Simulation summary

## H2O/Mo(110) adsorption system
rev-vdW-DF2 results
nearest-neighbour O_ads–Mo_surf distance: 2.30 Å
adsorbate O–H bond length: 0.98 Å